Simulation summary

We ran HSE06 on the (100) face of Ag3Cu (P4/nmm) (7.1 Å thin film) and found that its theoretical electronic band gap is 0.00 eV.

When a neutral Ni-site vacancy (v_Ni) (site 2 of 3) in VNi5 (Cmmm) (36 atoms per supercell) is calculated with r2SCAN, the density of states within about 0.4 eV of the Fermi energy is 1.071 states/eV per atom.

We ran HSE06 on Ga substituting for Zn in La2ZnPtO6 (C2/m) (1 in 4) and found that its theoretical HOMO-LUMO energy gap ΔEHL is 0.034 eV.

When the (100) surface of CaMg2Zn9 (C2/m) (4.2 Å film) is calculated with r2SCAN, the theoretical electronic band gap is 0.00 eV.

We ran SCAN+rVV10 on a Mo atom occupying a Cr lattice site (Mo_Cr) (8-fold site) in Cr5Ge3C (P63/mcm) (1 in every 20 substituted) (remark: doubtful: it includes the strain energy of another functional's geometry) and found that its energy of substitution is 0.04 eV.

When CaMnGe2O7 (C2) is calculated with r2SCAN+rVV10, the theoretical maximum bandgap in the neighbourhood of the Fermi energy is 1.742 eV and the theoretical HOMO-LUMO energy gap ΔEHL is 1.742 eV.

When the (110) face of Fe2NiGa (F-43m) (8.0 Å thin film) is calculated with HSE06 (remark: doubtful: it includes the strain energy of another functional's geometry), the surface formation energy is 1.47 J/m².

We ran HSE06 on Na5RuO4 (C2/m) and found that its mean Na–neighbor distance (4 nearest neighbors) is 2.323 Å.

We ran BLYP on the (110) face of Hf4Pd (I4/mmm) (4.5 Å thin film) (remark: doubtful: it includes the strain energy of another functional's geometry) and found that its surface formation energy is 1.31 J/m².

When the (100) surface of HfNb2B4 (Immm) (7.9 Å film) is calculated with HSE06, the theoretical electronic band gap is 0.00 eV.

We ran r2SCAN on a Ga atom occupying a Mo lattice site (Ga_Mo) (site 2 of 2) in Mo3VSe8 (P-6m2) (1 in every 9 substituted) and found that its density of states within about 0.4 eV of the Fermi energy is 0.213 states/eV per atom, its degree of spin polarisation around EF is -14.59 %, its net magnetic moment of the simulation cell (spin only) is 5.467 Bohr magnetons and its highest spin moment of any atom is 1.130 Bohr magnetons.

We ran GAM on CrIr2Zn (P4/mmm) and found that its density of states within about 0.4 eV of the Fermi energy is 0.779 states/eV per atom.